{"formula": "bare Ni(111) surface", "case": "ordered monolayer of the phosphonic acid C2H7O3P (R-PO(OH)2 → RPO3H* + ½ H2, R = ethyl), grafting density 3.85 molecules/nm², 1 per simulation cell", "xc": "rev-vdW-DF2", "remark": "not checked against measurements; uncertain by about 0.2 μB", "m_spin(coated FM slab) − m_spin(uncoated FM slab) [μB per molecule]": 0.2}
{"formula": "amorphous In-Ga oxide (In:Ga = 1:2)", "case": "O atom (neighbours Ga at 1.85 Å (which has 4 O), Ga at 1.89 Å (4 O), Ga at 2.05 Å (5 O); 2.8 Å from the defect) at an O vacancy (charge +2; the missing O was bonded to 1 In and 2 Ga; nearest metals In at 2.1 Å, Ga at 2.2 Å, Ga at 2.4 Å, Ga at 3.0 Å and Ga at 3.7 Å)", "xc": "r2SCAN ΔSCF", "remark": "not checked against measurements; a learned potential made the glass; includes a lasting rearrangement of the glass; without the cell's charged background, about 0.2 eV higher per unit of positive charge", "ΔEB(O 1s) with respect to the pristine-film O average [eV]": 0.31}
{"formula": "fluorine interstitial defect in a-In-Zn-O, In/Zn = 1/1", "case": "mean of the values at the individual sites", "xc": "HSE06 (relaxed in HSE06) + transition-state theory with r2SCAN prefactors", "remark": "a learned potential made the glass; not checked against measurements; a lower hop is often missed; one hop doesn't show how mobile it is; leaves out hops that are too fast for the theory, which lowers the mean", "log₁₀(k/s⁻¹) for the lowest-barrier F hop to another site, q = -1, 100 °C": -1.5, "log₁₀(k/s⁻¹) for the lowest-barrier F hop to another site, q = -1, 250 °C": 2.5, "log₁₀(k/s⁻¹) for the lowest-barrier F hop to another site, q = -1, 400 °C": 4.7}
{"formula": "12.5% Ce-substituted polar orthorhombic ZrO2 (Pca21) with layer-by-layer dopant filling of adjacent cation planes normal to a", "case": "relaxed lattice, Zr28Ce4O64 simulation cell", "xc": "r2SCAN", "remark": "not checked against measurements", "bulk modulus (Voigt–Reuss–Hill average) [GPa]": 196, "modulus of rigidity (Hill average) [GPa]": 97}
{"formula": "gas-phase dissociation Y(NHMe)3 → Y(NHMe)2 + NHMe", "xc": "PBE0-D3(BJ)//ωB97X-D3(BJ)", "remark": "not checked against measurements", "BDE at 0 K [eV]": 3.63}
{"formula": "cubic ruthenium monosilicide (RuSi)", "sg": "Pm-3m, no. 221", "case": "isolated 1.44 nm thick (110) slab, 7-atomic-layer-thick film", "xc": "r2SCAN", "remark": "this method missed its lab check on elements' work functions", "Φ [eV]": 4.96}
{"formula": "Si dangling bond (three O back bonds) near the SiO2/Si(001) interface (model 2)", "case": "2.6 Å into the amorphous SiO2 from interface 1, total charge 0, reaction: Si-H + H2S → Si-SH + H2", "xc": "r2SCAN", "remark": "one path at one site in one model; not checked against measurements", "forward activation energy [eV]": 2.51, "Ea,rev [eV]": 2.26, "ΔE_rxn [eV]": 0.25}
{"formula": "hydrogen-passivated Si(100)-2×1 surface with one hydrogen atom on each dimer atom", "case": "etch step (*Si)2(*SiH)Si• + PF5(g) → (*Si)2(*SiH)SiF + PF4(g) (the dangling bond taking F from PF5), simulation box with 1.18 nm² in-plane area", "xc": "RPBE//r2SCAN+rVV10", "remark": "r2SCAN+rVV10 missed its lab check on barriers; other bonds change too; semilocal DFT tends to lower or remove radicals' barriers", "Ea (from the adsorbed state) [eV]": 0.39, "TS energy relative to isolated reactants [eV]": 0.62, "reverse activation energy relative to the adsorbed products [eV]": 0.60, "overall Ea (max. rise from any state to a later one, incl. desorption) [eV]": 0.62}
{"formula": "RhSi", "sg": "P213", "case": "free-standing 1.69 nm diameter [100] nanowire, 82 atoms per repeat, as Rh41Si41, 300 K, current along the wire", "xc": "RPBE on rescaled r2SCAN geometries", "remark": "not checked against measurements; partly reconstructed from the ideal cut", "ballistic-limit conductance (chemical potential shift Δμ = -0.2 eV) [G₀]": 4.01, "ballistic-limit conductance (chemical potential shift Δμ = -0.1 eV) [G₀]": 3.11, "ballistic-limit conductance (chemical potential shift Δμ = +0.1 eV) [G₀]": 2.90, "ballistic-limit conductance (chemical potential shift Δμ = +0.2 eV) [G₀]": 3.25}
{"formula": "polar orthorhombic (Pca21) Hf0.25Zr0.75O2 with Al on 6.25% of the cation sites and compensating vacancies on 1.56% of the O sites", "case": "stress-free, one quasi-random Zr23Hf7Al2O63 cell, single domain, axis 1 the long one and 3 along the polarization as counted from fluorite", "xc": "PBEsol", "remark": "not checked against measurements; functionals disagree widely", "piezoelectric strain constant d33 [pm/V]": -2.6, "effective thin-film piezoelectric constant d33,f, clamped in plane, along c [pm/V]": -4.82}
{"formula": "diffusion of subsurface H toward the Ni/Si-terminated NiSi(010) surface", "case": "b < a < c, H adlayer at 10.4 nm⁻² (6/cell), most weakly held adatom, most stable subsurface site (≤ 2.15 Å) to most stable surface site, coadsorbed atoms left on the surface", "xc": "BEEF-vdW on rescaled rev-vdW-DF2 geometries", "remark": "not checked against measurements", "overall energy barrier without zero-point correction [eV]": 0.18}
{"formula": "the reaction Al(CH3)F* → AlF* + CH3* on Al-terminated Ni2Al3(10-11)", "xc": "r2SCAN+rVV10//rev-vdW-DF2", "remark": "the same calculation in rev-vdW-DF2 missed its lab check; the barrier may be too low, as DFT didn't follow the whole path", "ETS − EIS, with the adsorbed reactant as initial state [eV]": 0.52}
{"formula": "sinoite (disilicon dinitride oxide)", "case": "antisite N on the O sublattice neighboring a F atom occupying an O lattice site (N_O–F_O), charge +1, spin 1/2, about Cs symmetry, nucleus: Si with 3 N at 1.68 Å and 1 F at 1.78 Å, 3.17 Å from the atom with the most spin, mean of 2 alike", "xc": "DD-PBE0 on HSE06 geometries", "remark": "the isotropic part lacks core polarization", "isotropic hyperfine interaction with the ²⁹Si nucleus [MHz]": 1.71, "b(²⁹Si) (A∥ = a + 2b) [MHz]": -0.39}
{"formula": "wurtzite GaN with 16.7% Mg and 16.7% Ti on the cation sublattice", "case": "biaxially strained (0%) (0001) film, single Ga32Mg8Ti8N48 SQS, coherent polarization reversal through the layered hexagonal phase", "xc": "HSE06 on r2SCAN+rVV10 geometries", "remark": "not checked against measurements", "energy barrier for polarization reversal [meV per formula unit]": 382.3}
{"formula": "cubic aluminium arsenide (AlAs)", "sg": "F-43m, no. 216", "case": "primary knock-on aluminum atom, 144-atom simulation box at 0 K, one trajectory at recoil energy 22.6 eV, 4 bonded As neighbours, knock-on along [-1 -0.72 0.65] at 11° to the direction towards one of them, As atom 2.4 Å forward along the recoil axis and 0.5 Å off it", "xc": "r2SCAN molecular dynamics", "excess potential energy over the defect-free crystal at t = 3.56 fs [eV]": 1.56, "excess potential energy over the defect-free crystal at t = 5.43 fs [eV]": 4.41, "excess potential energy over the defect-free crystal at t = 7.48 fs [eV]": 9.63, "excess potential energy over the defect-free crystal at t = 11.64 fs [eV]": 15.72, "excess potential energy over the defect-free crystal at t = 17 fs [eV]": 4.54, "excess potential energy over the defect-free crystal at t = 25.15 fs [eV]": 4.91}
{"formula": "stepped Ta(110) surface with a single Mn adatom at a close-packed step", "xc": "transition-state theory on PBEsol", "remark": "the same calculation in r2SCAN+rVV10 missed its lab check on barriers; functionals disagree on its spin", "terrace diffusion hop rate per path at 25 °C [s⁻¹]": 2e+06, "terrace diffusion hop rate per path at 100 °C [s⁻¹]": 3.3e+07, "terrace diffusion hop rate per path at 250 °C [s⁻¹]": 8.2e+08, "terrace diffusion hop rate per path at 400 °C [s⁻¹]": 4.9e+09}
{"formula": "gaseous WO2(NMe2)2", "case": "name: bis(dimethylamido)dioxotungsten", "xc": "G0W0@ωB97X-D3(BJ)//ωB97X-D3(BJ)", "remark": "not checked against measurements", "binding energy of occupied level 19, counted from the highest, with levels of like energy grouped [eV]": 27.5, "binding energy of occupied level 20, counted from the highest, with levels of like energy grouped [eV]": 27.8, "binding energy of occupied level 21, counted from the highest, with levels of like energy grouped [eV]": 28.0}
{"formula": "F on O's site in amorphous In-Ga-Zn oxide (In:Ga:Zn = 10:1:1)", "xc": "HSE06 (relaxed in HSE06)", "remark": "a learned potential made the glass; not checked against measurements; a lower hop is often missed; one hop doesn't show how mobile it is; the sites that gave a value needn't be typical", "σ over sites of the minimum single-hop migration barrier, F at q = +1 [eV]": 0.46}
{"formula": "β-trisilicon tetranitride", "sg": "P6_3/m, no. 176", "case": "Pd atom occupying a Si lattice site (Pd_Si), charge -3, spin 1/2, about C1 symmetry, nucleus: Pd with 4 N at 2.01 to 2.26 Å and 1 Si at 2.41 Å, part of the defect and with the most spin", "xc": "HSE06", "remark": "transition-metal guests' couplings missed their lab check; the orbital term is left out, and may be large", "¹⁰⁵Pd isotropic hyperfine parameter a [MHz]": -24.0, "anisotropic hyperfine parameter b for ¹⁰⁵Pd (A∥ = a + 2b) [MHz]": 31.8}
{"formula": "hexagonal La2O3", "sg": "P-3m1", "case": "Si on La's site next to interstitial H, charge -2, atom: Si with 3 O at 1.71 to 1.81 Å and 1 La at 3.22 Å, part of the defect", "xc": "PBEsol ΔSCF on r2SCAN geometries", "remark": "such values missed their lab check; the frozen core may make Si's shifts 10 to 20% too large", "Si 2p BE shift referenced to the silicon-on-lanthanum defect with charge +1 [eV]": -1.52}
{"formula": "polar Pca2₁ Hf0.5Zr0.5O2 with cation-site Y and anion-site H fractions of 6.25% and 3.12% respectively", "case": "fully relaxed, single Hf15Zr15Y2O62H2 SQS", "xc": "LDA", "remark": "not checked against measurements", "ε∞ (mean)": 5.29}
{"formula": "antiparallel bilayer of Bi2SeTe2 sliding from AbCaB CbAcB to AbCaB AcBaC stacking", "case": "stacking written from the bottom layer up, anion sites capitalized", "xc": "HSE06-D3(BJ) on r2SCAN+rVV10 geometries", "remark": "not checked against measurements", "change in the electrostatic potential step (top vacuum minus bottom vacuum) [mV]": -73.0, "2D ferroelectric polarization (half the magnitude of the out-of-plane dipole change per area on switching) [pC/m]": 0.323}
{"formula": "gallium mononitride (GaN)", "case": "F interstitial neighboring a Sn atom occupying a Ga lattice site (F_i–Sn_Ga), charge +1, spin 1/2, about C1 symmetry, nucleus: Ga with 4 N at 1.94 to 1.95 Å, 1.95 Å from the atom with the most spin", "xc": "PBEsol on HSE06 geometries", "remark": "the isotropic part lacks core polarization", "gallium-69 contact hyperfine constant [MHz]": -67.0, "dipolar hyperfine coupling T(⁶⁹Ga) (A∥ = A_iso + 2T) [MHz]": -1.54}
{"formula": "α-cristobalite SiO2(101) with 4.9 single silanols per nm²", "case": "band of the torsion of OH bonded to Si (mixed with the bend of OH bonded to Ta; the higher in wavenumber of 2 such; one mode per cell) at the reacting site before the step Ta-O-H* + HfCl4 → Ta-O-HfCl3* + HCl (earlier: TaCl5 binds at O-H and loses Cl as HCl, then H2O replaces the grafted group's Cl with OH, releasing HCl (four times)), 1.6 nm² cell", "xc": "rev-vdW-DF2", "remark": "not checked against measurements", "IR band intensity per simulation cell (electric field along the surface normal) [km/mol]": 27}
{"formula": "clean AlN(10-10)", "case": "neutral As atom on N's site, 1.23 nm² cell", "xc": "rev-vdW-DF2//r2SCAN+rVV10", "remark": "r2SCAN+rVV10 missed its lab check; includes a rearrangement of the surface", "ΔE_seg(L6→L3), negative for favourable segregation [eV]": -0.56}
{"formula": "interstitially incorporated H close to where the SiO2 film meets the 4H-SiC(1-100) substrate", "case": "on the a-SiO2 side, 1.8 Å from interface 2, bonds to O: 1 at charge +1, 1 at charge -1", "xc": "HISS", "remark": "one site in one model; involves a charge that breaks a bond of the interface's own; the H stays a proton, with its electrons on the stack's own atoms; the same calculation in HSE06 missed its lab check", "thermodynamic charge-state transition energy (+1/0) measured from the valence band top of 4H-SiC [eV]": 1.12, "thermodynamic charge-state transition energy (0/-1) measured from the valence band top of 4H-SiC [eV]": 1.98}
{"formula": "Si–H bond-breaking reaction of silicon with HF in aqueous media (cluster model: Si(SiH3)3–H)", "case": "4 additional explicit H₂O, etchant at 1 mol L⁻¹, associative reaction path", "xc": "ωB97M-V/SMD//B3LYP-D4", "remark": "this method missed its lab check; the vibrations don't confirm a saddle", "Gibbs free energy of the first transition state (Si-F bond formation and 2 H transfers) relative to the separated reactants at 25 °C [kJ mol⁻¹]": 85.2}
{"formula": "carbon-doped oxide (SiCOH) with one CH3 per Si (amorphous Si22C22O33H66 model)", "case": "reaction Si-CH3 + H2S → Si-SH + CH4 of one molecule with one Si-CH3 bond, at one 1.84 Å bond picked as typical, with the attacked Si bonded to O at 1.62, O at 1.63, O at 1.63 and C at 1.84 Å, and the leaving C to 3 H and 1 Si at angles of 111°, 111° and 111° to the bond, with the molecule beside it, before it reacts", "xc": "r2SCAN+rVV10", "remark": "the glass is a bond-switching model", "partial charge of the attacked silicon from Bader analysis [e]": 3.16, "atoms-in-molecules (AIM) net charge of the leaving carbon [e]": -0.72, "net Bader charge on the reacting molecule's S [e]": 0.02, "atoms-in-molecules (AIM) net charge of the transferred hydrogen [e]": 0.03}
{"formula": "free-standing ZrO2 slab (parent phase: tetragonal P42/nmc, orientation: (112), cation layers: 8)", "case": "indices in the a, b, c = 3.6, 3.6, 5.2 Å setting, adsorbate-free", "xc": "one-shot HSE06 on r2SCAN+rVV10 orbitals and geometries", "remark": "this method missed its lab check; it may have no barrier to the lower form; only metastable; the k-mesh can miss a band edge", "ionisation energy from the bulk band edge (mean of both faces) [eV]": 7.81}
{"formula": "In-Ga-O in the amorphous phase (In:Ga at. ratio 1:5)", "case": "Ga atom (with a share of the trapped electrons; neighbours O at 1.84, 1.90 and 1.91 Å; nearest metal Ga at 2.47 Å; 1.73 Å from the defect) at an O vacancy (charge 0; the missing O was bonded to 3 Ga; nearest metals Ga at 1.4 Å, Ga at 1.7 Å, Ga at 2.1 Å, Ga at 3.1 Å and Ga at 3.6 Å)", "xc": "LAK ΔSCF on r2SCAN geometries", "remark": "not checked against measurements; a learned potential made the glass", "ΔEB(Ga 2p) with respect to the pristine-film Ga average [eV]": -0.48}
{"formula": "clean Cu(111) surface", "case": "one impact of a neutral 50 eV Ar atom, incident angle 55° (0° = normal), undeflected path 1.03 Å from one Cu and 1.82 Å from a second, both in the top layer, sample at 0 K, depths referenced to the topmost host atom, negative outward", "xc": "r2SCAN molecular dynamics", "remark": "one trajectory, not a mean", "distance of the incident particle from the nearest target atom 100.5 fs into the simulation [Å]": 4.37}
{"formula": "the gas-phase abstraction Si(OCH3)4 + O → Si(OCH2)(OCH3)3 + OH", "xc": "PW6B95-D3(BJ)//ωB97X-D3(BJ)", "reaction enthalpy ΔHr (298 K) [kJ mol⁻¹]": -25.7}